Rb4Pa3US12 (space group Im-3m) by r2SCAN+rVV10 -> VB1–VB2 splitting in the spin channel of the VBM 0.00 eV
Fe₃Te₃O₉(TeO₃) (space group P2₁/c) by r2SCAN+U -> VB1–VB2 splitting in the spin channel of the VBM 0.00 eV
CoF₃ (space group P4/mbm) by r2SCAN+U -> VB1–VB2 splitting in the spin channel of the VBM 0.00 eV
RbTlIrF₆ (space group P3̄1c) by r2SCAN -> VB1–VB2 splitting in the spin channel of the VBM 0.05 eV
KNaCuBr₄ (space group P1̄) by r2SCAN+rVV10 -> VB1–VB2 splitting in the spin channel of the VBM 0.00 eV
Cu6GaO8Br (space group Fm-3m) by r2SCAN -> VB1–VB2 splitting in the spin channel of the VBM 0.03 eV
CaMgVF₆ (space group P3̄1c) by r2SCAN+U -> VB1–VB2 splitting in the spin channel of the VBM 0.00 eV
Fr₂Np₂O₇ (space group C2/m) by r2SCAN -> VB1–VB2 splitting in the spin channel of the VBM 0.50 eV
MnTi₂SbO₈ (space group Cmmm) by r2SCAN+U -> VB1–VB2 splitting in the spin channel of the VBM 0.83 eV
YbBi2O4Cl (space group P4/mmm) by r2SCAN -> VB1–VB2 splitting in the spin channel of the VBM 0.04 eV
Rb₂SnVI₆ (space group Fm3̄m) by r2SCAN+U+rVV10 -> VB1–VB2 splitting in the spin channel of the VBM 0.00 eV
MnAs₂O₆ (space group P3̄1m) by r2SCAN+U -> VB1–VB2 splitting in the spin channel of the VBM 0.01 eV
Co₂V₂O₅(SeO₃)₂ (space group P2₁/m) by r2SCAN+U -> VB1–VB2 splitting in the spin channel of the VBM 0.00 eV
Cs₂LiNiF₆ (space group C2/m) by r2SCAN+U -> VB1–VB2 splitting in the spin channel of the VBM 0.97 eV, depth of the opposite-spin valence-band top below the VBM 0.88 eV
C₁₀H₆Br₂Cl₂CuF₂N₂ (space group P2₁/c) by r2SCAN+rVV10 -> VB1–VB2 splitting in the spin channel of the VBM 0.00 eV, depth of the opposite-spin valence-band top below the VBM 0.66 eV
Rb₃Re₂NCl₁₀ (space group I4/mmm) by r2SCAN+rVV10 -> VB1–VB2 splitting in the spin channel of the VBM 0.00 eV
Ag2Sc2US6 (space group C2/m) by r2SCAN -> VB1–VB2 splitting in the spin channel of the VBM 0.01 eV
RbKMnBr₄ (space group P2₁/m) by r2SCAN+U+rVV10 -> VB1–VB2 splitting in the spin channel of the VBM 0.00 eV
SrMg₂MnSe₄ (space group Cmcm) by r2SCAN -> VB1–VB2 splitting in the spin channel of the VBM 0.15 eV
Ba₂CdPuO₆ (space group P2₁/c) by r2SCAN -> VB1–VB2 splitting in the spin channel of the VBM 0.00 eV
KPbCoCl₅ (space group C2/c) by r2SCAN+U+rVV10 -> VB1–VB2 splitting in the spin channel of the VBM 0.11 eV
Li4FeRuO6 (space group C2) by r2SCAN+U -> VB1–VB2 splitting in the spin channel of the VBM 0.00 eV
Np₂H₄S (space group R3̄m) by r2SCAN -> VB1–VB2 splitting in the spin channel of the VBM 0.04 eV
Ag₂Cr₃NbS₈ (space group P222₁) by r2SCAN -> VB1–VB2 splitting in the spin channel of the VBM 0.04 eV